Q: What does HSE06 with independent particles, at long wavelengths give for Pb7SnTe8 (No. 225)?
A: The long-wavelength birefringence in the independent-particle approximation with HSE06 bands is 0.000 and the zero-frequency refractive index n(0) from HSE06 bands in the IPA is 4.65.

Q: What does HSE06 with independent particles, at long wavelengths give for Na3Mg2SbS6 (No. 12)?
A: The long-wavelength birefringence in the independent-particle approximation with HSE06 bands is 0.101 and the zero-frequency refractive index n(0) from HSE06 bands in the IPA is 2.26.

Task: estimate the HSE06 with independent particles, at long wavelengths result for RbSm2CuS4 (No. 63).
Answer: long-wavelength birefringence in the independent-particle approximation with HSE06 bands 0.101 and zero-frequency refractive index n(0) from HSE06 bands in the IPA 2.32

Task: estimate the HSE06 with independent particles, at long wavelengths result for antiperovskite Sr3SbN.
Answer: long-wavelength birefringence in the independent-particle approximation with HSE06 bands 0.000 and zero-frequency refractive index n(0) from HSE06 bands in the IPA 2.74